amorphous Si₃N₄ with 4.3 NH₂ and 4.3 NH per 100 Å² of surface, reaction N-H* + SiH(NMe2)3 → N-SiH(NMe2)2* + HNMe2 (SiH(NMe2)3 = tris(dimethylamino)silane), 1.16 nm² cell / optB88-vdW//r2SCAN+rVV10 (remark: not checked against measurements; its edge-sharing tetrahedra may be unusually reactive; one patch of a glass that a learned potential made; the slab has a lower form) / reaction energy before product desorption, relative to the separated reactants: -1.04 eV / ΔE, separated reactants → separated products: -0.80 eV / reaction energy for desorption of the gaseous product: 0.23 eV
an isolated pair of neutral Re and Bi atoms, lowest electronic state found, the interaction energy over the bare nuclei's repulsion / scalar-relativistic r2SCAN (remark: not checked against measurements; lacks spin-orbit coupling, which matters here) / interatomic screening function at 2 Å separation: 6.26e-05 / interatomic screening function at 2.2 Å separation: -1.25e-05 / interatomic screening function at 2.4 Å separation: -4.17e-05
Mg/Zr co-doped zinc-blende GaN (8.33% Mg and 8.33% Zr, as fractions of cation sites), stress-free, one quasi-random Ga40Mg4Zr4N48 cell / r2SCAN+rVV10 / effective coordination number (ECN) of Ga: 4.0 / average length of bonds to Ga: 1.951 Å / effective coordination number (ECN) of Zr: 4.0 / average length of bonds to Zr: 2.055 Å / effective coordination number (ECN) of Mg: 4.0 / average length of bonds to Mg: 2.051 Å
amorphous InGaZnO4 (cooled at 3 K/ps), O atom (neighbours Ga at 1.86 Å (which has 4 O), Ga at 1.89 Å (3 O), Zn at 1.96 Å (4 O); 2.89 Å from the defect) at an O vacancy (charge +1; the missing O was bonded to 1 Ga and 2 Zn; nearest metals Ga at 1.8 Å, Zn at 2.1 Å, Zn at 2.1 Å, Zn at 3.2 Å and Zn at 3.5 Å) / LAK on r2SCAN geometries (remark: not checked against measurements; a learned potential made the glass; this form is never the stable one in HSE06) / isotropic ¹⁷O hyperfine constant a_iso: -70.5 MHz / smallest-magnitude ¹⁷O A-tensor principal component: -60.7 MHz / oxygen-17 principal hyperfine parameter A of intermediate magnitude: -61.2 MHz / principal value of A(¹⁷O) with the largest magnitude: -89.5 MHz